DFT results

BBrGe₂O₃ (P321); r²SCAN; volume: 16.8 Å³/atom